formula, space group, system, theory, E_surf [J m-2]
YPd2Ge, Pnma, "(100) surface, ending in Y over Ge", r2SCAN, 1.44
(100) CdO4Pd3 surface, #223, half a layer of CdPd2 termination above PdO4, r2SCAN, 1.64
(101) CaFeNP surface, #129, Ca termination above Fe, r2SCAN, 1.60
(201) Ga2Zr3 surface, #127, Ga termination above Zr, r2SCAN, 1.77
(11-20) Ga2NiRh3 surface, #164, Ga2NiRh3 termination above Ga2NiRh3, r2SCAN, 1.88
(011) Al6Co5 surface, #71, Al termination above Co and Al, r2SCAN, 2.25
(101) AlMoO6Sr2 surface, #139, half a layer of Al termination above SrO3, r2SCAN+U, 1.60
BaSr2Ga4, Immm, "(011) surface, ending in half a plane of Ba over Sr", r2SCAN, 0.73